{"formula": "WMoCr", "sg": "P4/nmm", "case": "(100) surface, 9.1 Å film", "xc": "GGA-PBEsol", "vacuum work function [eV]": 4.20}
{"formula": "Sr3CaO4", "sg": "Pm-3m", "xc": "HSE", "calculated widest gap in the density of states around E_F [eV]": 4.862, "calculated occupied-unoccupied gap [eV]": 4.862}
{"formula": "Sc5Zn4Al(101) surface", "sg": "P4/mmm", "case": "6.5 Å film", "xc": "r2SCAN+rVV10", "mean density of states in a window of roughly ±0.2 eV centred on E_F [states/eV per atom]": 0.863}
{"formula": "Ba2CuO2F", "sg": "R-3m", "case": "neutral O vacancy, 42-atom cell, from the pure elements", "xc": "GGA-PBEsol", "formation energy E_f [eV]": 4.93}
{"formula": "ZrTiTe4", "sg": "P2/m", "case": "In-for-Ti substitution, 1 in 4", "xc": "DFT-LDA", "mean density of states in a window of roughly ±0.4 eV centred on E_F [states/eV per atom]": 0.434}
{"formula": "LaBi3(100) surface", "sg": "I4/mmm", "case": "11.8 Å film", "xc": "r²SCAN", "vacuum work function [eV]": 3.84}
{"formula": "Ruddlesden-Popper Ba2SnO4", "sg": "I4/mmm", "case": "Y-for-Ba substitution, 1 in 10", "xc": "GGA-PBEsol", "energy of substitution [eV]": 0.44}
{"formula": "HfNbTi2O8", "sg": "Pmm2", "xc": "HISS", "mean density of states in a window of roughly ±0.4 eV centred on E_F [states/eV per atom]": 0.204}
{"formula": "Mg3Hg2Se5", "sg": "I-4m2", "case": "P substituting for Se (next to 4 Hg), 1 in 25", "xc": "OFR2", "remark": "doubtful: it includes the strain energy of another functional's geometry", "energy of substitution [eV]": 1.39}
{"formula": "YGaGe", "sg": "P3m1", "case": "neutral Ga-on-Ge antisite defect, 24-atom cell, from the pure elements", "xc": "GGA-PBEsol", "formation energy E_f [eV]": -0.12}
{"formula": "CdBeZnHgTe4", "sg": "I-4", "xc": "SevenNet-l3i5 (machine-learned potential)", "E_f [eV/atom]": -0.37}
{"formula": "HfTe4", "sg": "P4/mcc", "xc": "HISS", "calculated E_gap [eV]": 0.00}